First-principles data

vdW-DF2 predicts that Y4MnRe5Ni2Si8 (space group I-42m, tetragonal) (remark: doubtful: it includes the strain energy of another functional's geometry) has a formation energy referenced to the P-4m2 phases of Y2Mn3NiSi4 and Y2Re3NiSi4 of -2.536 meV per atom.